Simulation summary

Pt8Al (#139), [001] axis strained uniaxially by -3% by HSE06 => theoretical band gap 0.0 eV
Lu2InGaC2O2 (#156) by r2SCAN => mean electron effective mass 0.29 m_e